Computed values

CoPdOSe [R3m], under uniaxial strain of +0.75% in the [0001] direction by CHGNet 0.3.0 (machine-learned potential) -> mean atomic volume 14.9 Å^3/atom
LaMnZn2 [P4/mmm], spins alternating (100) planes by GGA-PBEsol -> mean atomic volume 18.4 Å^3/atom
ZrGeSi [P2], under 8 GPa by MACE-MPA-0 (machine-learned potential) -> mean atomic volume 16.2 Å^3/atom
CSi2 [C2/m], biaxial ε∥ = -1.6%, (100) plane by GFN1-xTB (tight binding) -> mean atomic volume 14.1 Å^3/atom